Calculated properties

[PBEsol] CdSiH₆ [R3̄, #148]: formation enthalpy = 0.19 eV per atom
[LDA] Ti₄CoGa₃ [P4/mmm, #123] (remark: doubtful: it includes the strain energy of another functional's geometry): formation enthalpy = -0.50 eV per atom
[PBEsol] MgCd₂Zn₃S₆ [P3m1, #156], P3m1 order with 7% unlike pairs: formation enthalpy = -0.82 eV per atom
[PET-OMat-S (machine-learned potential)] CuFeS2 [P-4m2]: formation enthalpy = -0.28 eV per atom [expt.: CuFeS2 (tetragonal, I-42d): formation enthalpy -181 kJ/mol]
[SevenNet-0 (machine-learned potential)] Ba₂Cu₂Cd₂Te₅ [C2/m, #12]: formation enthalpy = -0.83 eV per atom
[HSE06+D3(BJ)] C₃H₃FN₂O₃ [P2₁/m, #11] (remark: doubtful: it includes the strain energy of another functional's geometry): formation enthalpy = -0.24 eV per atom
[HSE06] LuBiO₂ [R3̄m, #166] (remark: doubtful: it includes the strain energy of another functional's geometry): formation enthalpy = -2.46 eV per atom
[SevenNet-l3i5 (machine-learned potential)] UPSe [P4/nmm, #129]: formation enthalpy = -0.98 eV per atom
[MACE-MPA-0 (machine-learned potential)] TmTlTe2 [R-3m] (remark: not the ground state): formation enthalpy = -1.06 eV per atom
[MACE-MPA-0 (machine-learned potential)] Co₂Cu₄AgPt [Pmm2, #25]: formation enthalpy = 0.12 eV per atom
[r2SCAN] In₈N₃As₄Bi [P3m1, #156]: formation enthalpy = 0.02 eV per atom
[MACE-MPA-0 (machine-learned potential)] In₃Al₃P₂Sb₃As [P1, #1]: formation enthalpy = -0.23 eV per atom
[PET-OMat-S (machine-learned potential)] HfTiV₂Se₂Te₆ [P1, #1] (remark: doubtful: it includes the strain energy of another functional's geometry): formation enthalpy = -0.62 eV per atom
[MACE-MPA-0 (machine-learned potential)] Hf₅ZrS₃ [R3, #146]: formation enthalpy = -0.99 eV per atom
[PBEsol] Sc₄P₃S [Cmmm, #65]: formation enthalpy = -1.73 eV per atom
[r2SCAN] EuNi₂Ga [P6₃/mmc, #194]: formation enthalpy = -0.41 eV per atom
[PBEsol] LuAuO2 [R-3m]: formation enthalpy = -2.25 eV per atom
[PBEsol] LaCu3Sb2 [P-3m1]: formation enthalpy = -0.39 eV per atom
[HSE06] PtAg [Pmmn] (remark: doubtful: it includes the strain energy of another functional's geometry): formation enthalpy = -0.05 eV per atom
[r2SCAN] Cs₂Pt₄SeS₅ [Cm, #8]: formation enthalpy = -0.83 eV per atom
[HSE06] Ti₂RuNiSb₂ [I4̄2d, #122]: formation enthalpy = -0.79 eV per atom
[PBEsol] CsCrS₂ [Immm, #71]: formation enthalpy = -0.94 eV per atom
[MACE-MPA-0+D3(BJ) (machine-learned potential)] Ba4HfSn2RuO12 [R-3m]: formation enthalpy = -2.61 eV per atom
[RPA@r²SCAN] carbon diselenide (CSe₂) [Cmce, #64]: formation enthalpy = 0.64 eV per atom
[OFR2] BaCaPd₂Si₂ [P4mm, #99]: formation enthalpy = -0.64 eV per atom
[r2SCAN] Ir3Au [P4/mmm]: formation enthalpy = 0.20 eV per atom
[WC] HfMoSi [Pnma] (remark: doubtful: it includes the strain energy of another functional's geometry): formation enthalpy = -0.74 eV per atom
[r2SCAN] PtAg₅ [C2/m, #12]: formation enthalpy = -0.02 eV per atom
[optPBE-vdW] NiAg2Sn4 [C2/m]: formation enthalpy = -0.04 eV per atom
[RPA@r²SCAN] Ni₅Si [P6̄2m, #189]: formation enthalpy = -0.23 eV per atom
[optB86b-vdW] BaPbTa₂O₆ [P4/mmm, #123] (remark: doubtful: it includes the strain energy of another functional's geometry): formation enthalpy = -2.71 eV per atom
[r2SCAN] Au₂Al₂GeO₆ [C2/m, #12] (remark: doubtful: it includes the strain energy of another functional's geometry): formation enthalpy = -1.99 eV per atom